{"compound": "Ag₂Mg₄Pd", "space_group": "R3̄m", "method": "HSE06 hybrid DFT", "V/N [Å3/atom]": 19.4}
{"compound": "Pb₇STe₆", "space_group": "C2/m", "method": "r2SCAN meta-GGA", "minimum distance from S to its nearest neighbors [Å]": 3.061, "maximum first-shell bond length around sulfur [Å]": 3.074}